Computed values

We ran r2SCAN+rVV10 on a top Al atom (originally bonded to 3 O) carrying 3 Cl and 1 TMEDA (the surface has 3 H on its O atoms; TMEDA = tetramethylethylenediamine) on clean amorphous Al2O3 surface (A = 1.11 nm² per surface cell) (remark: a state may be metastable; one patch of a glass that a learned potential made) and found that its Bader charge of the Al atom is 2.51 e, its total Bader charge of the ligands is -2.47 e, its outward displacement of the Al atom is 2.08 Å, its length of the Al atom's shortest bond to the surface is 1.81 Å and its number of the Al atom's remaining bonds to the surface is 1. When an O atom (bonded to 1 In, 2 Ga and 1 Zn at 1.86 to 2.43 Å) in non-crystalline InGaZnO4 formed by cooling at 270 kelvin per picosecond (non-defective cell, melt-quench realization 8) is calculated with LAK on r2SCAN geometries (remark: such values missed their lab check; a learned potential made the glass), the quadrupole coupling C_Q of ¹⁷O is 3.16 MHz. When the Si PKA in SiC in P63mc, no. 186 (polytype 4H, site: one of the inequivalent positions, coordination: 4 C, cell: 192 atoms at 0 K, recoil: ≈3° off a bond axis and toward that neighbor, angle to closest bond direction: 3°, angle to c: 109°, impact parameter: 0.1 Å to C lying 1.9 Å ahead, recoil energy: 22.6 eV, one run) is calculated with r2SCAN meta-GGA (remark: not checked against measurements), the potential energy over the perfect crystal's (at the trajectory's highest frame) is 18.17 eV. We ran r2SCAN+rVV10//rev-vdW-DF2 on the elementary step CH2C(O)CHCO* + * → CH2C(CH)O* + CO* on Ni(111) (remark: not checked against measurements) and found that its reaction energy (each species adsorbed separately) is -0.12 eV.